Calculations on a substitutional tin impurity at the bismuth site in Au1 Bi2 Y1 (P4/mmm) (sublattice concentration 1/16) with HSE06 yield a ΔE_sub of -0.03 eV.
With HSE06, we obtain for a substitutional lead impurity at the tin site in ordered CdSnP0.5Sb1.5 (C2) (sublattice concentration 1/8) (remark: doubtful: it includes the strain energy of another functional's geometry) a ΔE_sub of 0.56 eV.
Calculations on a substitutional silicon impurity at the carbon site (site 2 of 6) in C6 Ta3 Ti1 V2 (P3m1) (sublattice concentration 1/24) with r2SCAN (remark: doubtful: the cells may differ in a second way, such as a distortion that only some of them made, so their differences needn't come from the stated change) yield a ΔE_sub of 3.98 eV.
With PET-OMAD-S (machine-learned potential), we obtain for a substitutional mercury impurity at the zinc site in Cd2 S1 Se2 Zn1 (P3m1) (sublattice concentration 1/4) a ΔE_sub of 0.96 eV.
Calculations on a substitutional hafnium impurity at the titanium site (site 1 of 2) in Al1 C2 Si1 Ti4 (P-6m2) (sublattice concentration 1/16) with r2SCAN yield a ΔE_sub of 0.22 eV.
With r2SCAN, we obtain for a substitutional gallium impurity at the zinc site in Au3 Ba4 Zn1 (Pmm2) (sublattice concentration 1/4) a ΔE_sub of -0.40 eV.
With optB88-vdW, we obtain for a substitutional tellurium impurity at the copper site in wurtzite-stannite Cu2HgSiS4 (sublattice concentration 1/8) (remark: doubtful: it includes the strain energy of another functional's geometry) a ΔE_sub of 2.38 eV.
Calculations on a substitutional hafnium impurity at the zirconium site (site 1 of 2) in N6 Nb1 Ti3 Zr2 (P3m1) (sublattice concentration 1/8) with r2SCAN (remark: doubtful) yield a ΔE_sub of 0.02 eV.
With AM05, we obtain for Br substituting for O (site 2 of 2) in MgSiO3 post-perovskite (Cmcm) (1 in 36) (remark: doubtful: it includes the strain energy of another functional's geometry) a ΔE_sub of 9.81 eV.
With PBEsol, we obtain for a substitutional zirconium impurity at the hafnium site in Al1 Hf4 P1 (I422) (sublattice concentration 1/16) a ΔE_sub of -0.09 eV.
Calculations on Y substituting for Zr in Zr6GaBi (Pm-3) (1 in 24) with PBEsol yield a ΔE_sub of 0.28 eV.
Calculations on a substitutional boron impurity at the oxygen site in Mg1 O1 Sr3 (Pm-3m) (sublattice concentration 1/8) with r2SCAN yield a ΔE_sub of 7.99 eV.
With r2SCAN, we obtain for a substitutional lanthanum impurity at the potassium site in Hf1 K2 O6 Ta1 (Fm-3m) (sublattice concentration 1/8) a ΔE_sub of -8.73 eV.
With r2SCAN, we obtain for Ru substituting for Fe (site 1 of 2) in FeSi2 (Cmce) (1 in 8) a ΔE_sub of -0.56 eV.
Calculations on a substitutional tungsten impurity at the molybdenum site in Co1 Ga1 Mo1 (F-43m) (sublattice concentration 1/8) with optB88-vdW (remark: doubtful: it includes the strain energy of another functional's geometry) yield a ΔE_sub of 0.20 eV.
Calculations on a substitutional niobium impurity at the tantalum site in C1 Sb2 Ta2 (R-3m) (sublattice concentration 1/14) with rVV10 yield a ΔE_sub of -0.19 eV.
With LDA, we obtain for Pb substituting for Bi in Pd2BiO4 (P-1) (1 in 4) (remark: doubtful: it includes the strain energy of another functional's geometry) a ΔE_sub of 0.12 eV.
Calculations on B substituting for C in Y3AlC (Pm-3m) (1 in 8) with PBEsol yield a ΔE_sub of 1.58 eV.
Calculations on Hf substituting for Y (next to 6 S) in Y6Se2S3 (C2/m) (1 in 18) with HSE06 yield a ΔE_sub of 2.21 eV.
With HSE06, we obtain for F substituting for S (3-fold site) in a sheet of Sc2S3 (1 in 21) (remark: doubtful: it includes the strain energy of another functional's geometry) a ΔE_sub of -1.80 eV.
Calculations on a substitutional tellurium impurity at the boron site in B2 V3 (P4/mbm) (sublattice concentration 1/12) with AM05 (remark: doubtful: it includes the strain energy of another functional's geometry) yield a ΔE_sub of 5.46 eV.
With r2SCAN+D3(BJ)-ATM, we obtain for a substitutional indium impurity at the mercury site in ordered Cs0.5Rb0.5Cd0.5Hg0.5Sb (P3m1) (sublattice concentration 1/4) (remark: doubtful: it includes the strain energy of another functional's geometry) a ΔE_sub of 0.44 eV.
With LDA, we obtain for a substitutional iodine impurity at the sulfur site (next to 3 Bi) in Bi3 S3 Sb1 Te3 (Cm) (sublattice concentration 1/9) a ΔE_sub of -0.04 eV.
Calculations on Ge substituting for N (site 3 of 5) in Y2Sc3In3N8 (C2/m) (1 in 16) with PBEsol yield a ΔE_sub of 5.42 eV.